amorphous In-Zn-O with In:Zn = 5:1, O atom (bonded to 2 In and 1 Zn; 3.90 Å from the defect) at an O vacancy holding two H (charge 0; as two H on metals; the missing O was bonded to 3 In; nearest metals In at 2.0 Å, In at 2.1 Å, In at 2.3 Å, In at 2.8 Å and In at 3.3 Å)
functional: r²SCAN
remark: such values missed their lab check; a learned potential made the glass
electric quadrupole coupling constant C_Q of the O-17 nucleus: -4.87 MHz
quadrupolar asymmetry parameter ηQ: 0.65

atomic N on the Ir(100) surface, 1.7 N atoms/nm², most stable site
functional: BEEF-vdW on rescaled rev-vdW-DF2 geometries
remark: the same calculation in rev-vdW-DF2 missed its lab check on pure metals; the real surface reconstructs, unlike this one
adsorption energy of N relative to gas-phase NH3 − 3/2 H2 (negative = exothermic): 0.88 eV

W/TiN(100) (single adatom, bare surface)
functional: r2SCAN+rVV10
shortest distance to an N atom at the transition state of the lowest-barrier hop: 2.00 Å
elevation above the unadsorbed surface's outermost atom at the activated state of the easiest hop: 1.62 Å
Bader charge at the transition state of the lowest-barrier hop: 0.23 e
size of the adatom's Hirshfeld spin moment at the activated state of the easiest hop: 1.47 Bohr magnetons

a-Si3N4 surface bearing 4.3 NH2 groups and 4.3 NH groups per nm², reaction [C4H7O2]* + MoCl5 → Cl* + [C4H7O2]MoCl4 at a full inhibitor layer of butanoic acid (bound by nPrCOOH + NH2* → C4H7O2* + NH3; 4.3 per nm²), less one molecule per cell,, 1.16 nm² cell
functional: optB88-vdW//r2SCAN+rVV10
remark: not checked against measurements; an unconfirmed saddle; its edge-sharing tetrahedra may be unusually reactive; one patch of a glass that a learned potential made; the slab has a lower form
ΔETS (vs. separated reactants): 1.00 eV
activation energy Ea referenced to the adsorbed state: 2.10 eV

amorphous InGaZnO4 with an O vacancy, quenched at a rate of 3 K/ps, 168-atom sample no. 5
functional: r2SCAN + transition-state theory
remark: a learned potential made the glass; not checked against measurements
log10 D (cm²/s) at 100 °C, EF at the CBM, with trapping in charge state 0: -22.8
log10 D (cm²/s) at 200 °C, EF at the CBM, with trapping in charge state 0: -18.1
log10 D (cm²/s) at 300 °C, EF at the CBM, with trapping in charge state 0: -15.1
log10 D (cm²/s) at 400 °C, EF at the CBM, with trapping in charge state 0: -13.0

vapor-phase elimination of atomic O from OsOCl2 to give OsCl2
functional: CCSD(T)//ωB97X-D3(BJ)
remark: not checked against measurements; some of this molecule's thresholds have a large triples correction
BDE at 0 K: 5.72 eV

polar orthorhombic (Pca21) Hf0.5Zr0.5O2 with Ce on 12.5% of the cation sites, (111) film at -2% biaxial strain, one quasi-random Hf14Zr14Ce4O64 cell, single domain, axis 1 the long one and 3 along the polarization as counted from fluorite
functional: r²SCAN
remark: not checked against measurements
e33: -1.76 C/m2
e31: -1.32 C/m2
e32: -1.60 C/m2
e15: -0.11 C/m2
e24: 0.78 C/m2

sp²-bonded amorphous BN, one HCl molecule, at one cell's lowest site, centred 3.07 Å from the nearest atom of the undisturbed glass, closest contact H to N 1.77 Å
functional: r2SCAN+rVV10
remark: not checked against measurements; the glass is a bond-switching model; for the intact gas, which may also react with the glass
incorporation energy E_inc (free-gas reference, negative means bound): -0.62 eV
ZPE correction to the solution energy: 0.05 eV